Formula; Symmetry; Case; Functional; Remark; Result
adsorbate-free Al(100); -; recoil ejection of Al from the surface, kick 25° from the outward normal at a random open azimuth to the Al atom, which has 8 Al-Al bonds to the surface and is outermost, 1.27 nm² cell at 0 K; PBEsol on r2SCAN geometries; the same calculation in r2SCAN missed its lab check on differences between elements' cohesive energies; energy to remove a neutral Al atom to infinity without relaxation 4.42 eV
CH2CH* + O* -> CH2C* + OH* on Ru (10-11); -; -; harmonic transition-state theory on optB88-vdW//rev-vdW-DF2; the same calculation in rev-vdW-DF2 missed its lab check on barriers; "log10(k_f/s⁻¹) at 200 °C, per site at unit coverages 2.9; log10(k_f/s⁻¹) at 300 °C, per site at unit coverages 4.8; log10(k_f/s⁻¹) at 400 °C, per site at unit coverages 6.2; common logarithm of the rate constant of the back reaction in s⁻¹ per site, at 300 °C and unit coverages 4.4"
SiMe3(NHSiMe3) adsorbed on AlN(0001), with NH2 on three in four of the top Al atoms and NH3 on the rest; -; molecular adsorption, coverage 1.00 nm⁻²; r2SCAN+rVV10; "not checked against measurements; the slab has an unscreened polarization field"; energy of adsorption, negative when adsorption is favorable -0.60 eV
second transition state in the aqueous cleavage of the Si-Si bond of SiH2(OH)-Si(SiH3)(GeH3)2 (a cluster model of SiGe) by OH⁻; -; "3 further explicit waters, etchant at 1 mol/L, direct path with no adduct; at this point: H transfer"; B3LYP-D4/C-PCM; -; "Si–Si distance to the leaving group 3.941 angstrom; imaginary frequency magnitude 1585 cm^-1"
wurtzite beryllium oxide; P6_3mc; beryllium-site arsenic (As_{Be}); DD-RSH-CAM; the host's gap may be too wide; "trap level E_t − E_v (3+/1+) 4.65 eV; trap depth E_c − E_t (3+/1+) 7.02 eV; trap level E_t − E_v (1+/0) 6.67 eV; trap depth E_c − E_t (1+/0) 5.00 eV; trap level E_t − E_v (0/1-) 7.27 eV; trap depth E_c − E_t (0/1-) 4.40 eV"
splitting of the Ge-Ge bond by aqueous F⁻ in the GeH2F-GeH3 cluster representing germanium; -; microsolvated by 3 additional H2O, c(etchant) = 1 mol/L, direct path without an adduct; ωB97M-V/C-PCM//B3LYP-D4; this method missed its lab check; "relative Gibbs energy of the pre-reactive complex (25 °C, separated reactants as zero) 48.1 kJ mol⁻¹; Gibbs energy of the first transition state relative to the separated reactants (Ge-F forms, Ge-O forms and Ge-Ge breaks, 25 °C) 109.1 kJ/mol; G(intermediate) − G(separated reactants) at 25 °C (bond broken, new group on the center) 101.7 kJ mol⁻¹; ΔG(separated reactants → TS2) at 25 °C (H transfer) 112.7 kJ mol⁻¹; free energy of the product complex with respect to the isolated reactants at 25 °C 0.8 kJ mol⁻¹"
GaN(0001), with OH on three in four of the top Ga atoms and H2O on the rest, after adsorbing 3.8 HF per nm²; -; 1.05 nm² cell; r2SCAN+rVV10; "a rebuilt layer, which a real surface needn't reach; the polar slab has an unscreened field; the starting surface has a lower form"; "average Bader charge, before surface modification, on surface N atoms that receive 1 added H -1.66 e; Q_Bader (mean, after modification) of surface N bonded to 1 added H -1.51 e; initial mean bond distance to back-bonded Ga neighbors, intact bonds, for surface N that takes up 1 added H 1.945 angstrom; mean interatomic distance along intact N–Ga back bonds in the modified surface, for surface N binding 1 added H 1.939 angstrom"
aqueous cleavage of the B-O bond of B(OH)2-OPO(OH)2 (a cluster model of borophosphosilicate glass) by HF with H3O⁺; -; explicit solvation by 3 extra waters, 1 molar etchant in preassociated form, associative channel, distinct from the lowest channel identified; LC-ωPBE-D3(BJ)/SMD//B3LYP-D4; this method missed its lab check; ΔG‡(25 °C, largest rise from reactants or any earlier minimum) 36.6 kJ mol⁻¹